Calculations on AlInTeS2 (Cm) with rVV10 yield a bulk modulus of 34 GPa. Calculations on K2In2AsP (P-1) with PET-MAD-S 1.6+D3(BJ) (machine-learned potential) yield a bulk modulus of 31 GPa. With PBEsol, we obtain for CdAg2SiS4 (I-42m) a bulk modulus of 69 GPa. Calculations on PtNiV3 (Cmcm) with PET-OMat-S (machine-learned potential) yield a bulk modulus of 207 GPa. Calculations on Sn2Cd2Rb3Cs (Pm) with PET-MAD-S 1.6 (machine-learned potential) yield a bulk modulus of 12 GPa. Calculations on Nb2TiN3 (P-6m2) with PET-MAD-S 1.6 (machine-learned potential) yield a bulk modulus of 241 GPa. Calculations on BaSrSi (F-43m) with PBEsol yield a bulk modulus of 26 GPa. With PBEsol, we obtain for CuLaSrTe3 (P21/m) a bulk modulus of 37 GPa.